First-principles data

PET-OMat-S (machine-learned potential) gives monoclinic Mo₇Ag (C2/m, No. 12) (+1% (001) biaxial strain) an energy relative to the unstrained structure of 3.410 meV/atom and an average of the two in-plane principal stresses (tension taken as positive) of 3.402 GPa. DFT (PBEsol) gives zinc-blende BP (F-43m) (-1.2% biaxial strain in the (110) plane) an energy relative to the unstrained structure of 4.777 meV/atom and an average of the two in-plane principal stresses (tension taken as positive) of -5.493 GPa. PET-MAD-S 1.6 (machine-learned potential) gives rhombohedral ordered Mg₀.₂Zn₀.₈S₀.₈Se₀.₂ (R3m, No. 160) (+1.2% (0001) biaxial strain) an energy relative to the unstrained structure of 2.410 meV/atom and an average of the two in-plane principal stresses (tension taken as positive) of 1.556 GPa. PBEsol+D3(BJ) predicts that trigonal In₆AsSb₅ (P3m1, No. 156) (+2% (0001) biaxial strain) has an energy relative to the unstrained structure of 7.206 meV/atom and an average of the two in-plane principal stresses (tension taken as positive) of 1.726 GPa. PET-OMAD-S (machine-learned potential) predicts that orthorhombic Sr₄In₂PN (Amm2, No. 38) (uniaxial strain ε = +2% along [100]) has an energy relative to the unstrained structure of 1.975 meV/atom and an axial stress under uniaxial loading (tensile positive) of 1.084 GPa. PET-OMat-S (machine-learned potential) predicts that rhombohedral WTeO₆ (R-3, No. 148) (+1% (0001) biaxial strain) has an energy relative to the unstrained structure of 0.908 meV/atom and an average of the two in-plane principal stresses (tension taken as positive) of 1.150 GPa. DFT-LDA gives rhombohedral ordered In₀.₅Ga₀.₅Se₀.₅Te₀.₅ (R3m, No. 160) (-3% (0001) biaxial strain) an energy relative to the unstrained structure of 13.68 meV/atom and an average of the two in-plane principal stresses (tension taken as positive) of -2.662 GPa. DFT (PBE) gives zincblende CdS (F-43m, No. 216) (-0.75% (111) biaxial strain) an energy relative to the unstrained structure of 0.857 meV/atom and an average of the two in-plane principal stresses (tension taken as positive) of -0.711 GPa. PET-OMAD-S (machine-learned potential) predicts that ZrCo6Ge6 (P6/mmm) (-0.8% biaxial strain in the (11-20) plane) has an energy relative to the unstrained structure of 2.045 meV/atom and an average of the two in-plane principal stresses (tension taken as positive) of -3.247 GPa. DFT (PBE) gives tetragonal ordered Li₃OCl₀.₅Br₀.₅ (P4/mmm, No. 123) (uniaxial strain ε = +1.2% along [001]) an energy relative to the unstrained structure of 0.291 meV/atom and an axial stress under uniaxial loading (tensile positive) of 0.808 GPa. MACE-MPA-0 (machine-learned potential) predicts that hcp Co (P63/mmc) (+1% biaxial strain in the (0001) plane) has an energy relative to the unstrained structure of 2.666 meV/atom and an average of the two in-plane principal stresses (tension taken as positive) of 3.812 GPa. DFT (PBE) gives a sheet of P (-0.8% biaxial strain in its plane) an energy relative to the unstrained structure of 1.322 meV/atom and an average in-plane stress σ2D (+ tensile, − compressive) of -0.677 N/m. DFT-LDA gives rhombohedral KScO₂ (R-3m, No. 166) (uniaxial strain ε = -3% along [1-100]) an energy relative to the unstrained structure of 8.229 meV/atom and an axial stress under uniaxial loading (tensile positive) of -6.767 GPa. PET-OMat-S (machine-learned potential) gives orthorhombic Ti₃MoSi₄ (Pmmm, No. 47) (-0.75% (010) biaxial strain) an energy relative to the unstrained structure of 1.549 meV/atom and an average of the two in-plane principal stresses (tension taken as positive) of -2.301 GPa. DFT-LDA gives rhombohedral ordered PbS₀.₇₅Se₀.₂₅ (R-3m, No. 166) (uniaxial strain ε = -0.8% along [0001]) an energy relative to the unstrained structure of 0.228 meV/atom and an axial stress under uniaxial loading (tensile positive) of -0.408 GPa. Stillinger-Weber (force field) gives Cd3HgS4 (P3m1) (+2% uniaxial strain along [11-20]) an energy relative to the unstrained structure of 2.917 meV/atom and an axial stress under uniaxial loading (tensile positive) of 1.856 GPa. PET-OMat-S (machine-learned potential) gives BaFe2TiO6 (R3) (-1% uniaxial strain along [0001]) an energy relative to the unstrained structure of 0.742 meV/atom and an axial stress under uniaxial loading (tensile positive) of -1.934 GPa. r²SCAN+D3(BJ) predicts that trigonal ordered GaP₀.₅As₀.₅ (P3m1, No. 156) (-2% (10-10) biaxial strain) has an energy relative to the unstrained structure of 10.60 meV/atom and an average of the two in-plane principal stresses (tension taken as positive) of -4.038 GPa. DFT (PBEsol) predicts that rhombohedral InGaS₃ (R32, No. 155) (+1.6% (0001) biaxial strain) has an energy relative to the unstrained structure of 5.223 meV/atom and an average of the two in-plane principal stresses (tension taken as positive) of 2.645 GPa. PET-MAD-S 1.6 (machine-learned potential) predicts that K2Te (Fm-3m) (+3.6% shear strain between [001] and [110]) has an energy relative to the unstrained structure of 1.105 meV/atom and a shear stress component of 0.227 GPa. MACE-MPA-0 (machine-learned potential) predicts that CuS (P42/mmc) (+3% uniaxial strain along [110], other dimensions held) has an energy relative to the unstrained structure of 3.407 meV/atom and an axial stress under uniaxial loading (tensile positive) of 1.985 GPa. rigid-ion Morse (force field) predicts that orthorhombic Ba₃ZrSn₂O₉ (Cmmm, No. 65) (-2.25% (001) biaxial strain) has an energy relative to the unstrained structure of 16.47 meV/atom and an average of the two in-plane principal stresses (tension taken as positive) of -8.626 GPa. SevenNet-0 (machine-learned potential) gives hexagonal Mn₃Ni₃AsP₂ (P-6, No. 174) (+2.4% (0001) biaxial strain) an energy relative to the unstrained structure of 8.954 meV/atom and an average of the two in-plane principal stresses (tension taken as positive) of 4.656 GPa. DFT (PBEsol) gives tetragonal Ba₂SrTi₃O₉ (P4mm, No. 99) (+3% (100) biaxial strain) an energy relative to the unstrained structure of 14.90 meV/atom and an average of the two in-plane principal stresses (tension taken as positive) of 5.957 GPa.